{"formula": "initially bare β-Si3N4(10-10), then modified (2 N replaced by 3 O: 3.0 per nm²)", "case": "recoil ejection of Si from the surface, kick along the outward normal to the Si atom, which has 2 Si-N and 2 Si-O bonds to the surface and lies 0.88 Å below the highest atom, 1.32 nm² cell at 0 K, one trajectory after a recoil of 21.42 eV", "xc": "r2SCAN molecular dynamics", "net upward shift of the silicon atom 4.55 fs into the trajectory [Å]": 0.54, "net upward shift of the silicon atom 9.68 fs into the trajectory [Å]": 1.07, "net upward shift of the silicon atom 14.29 fs into the trajectory [Å]": 1.52, "net upward shift of the silicon atom 20.15 fs into the trajectory [Å]": 2.05, "net upward shift of the silicon atom 26.53 fs into the trajectory [Å]": 2.59, "net upward shift of the silicon atom 32.64 fs into the trajectory [Å]": 3.03}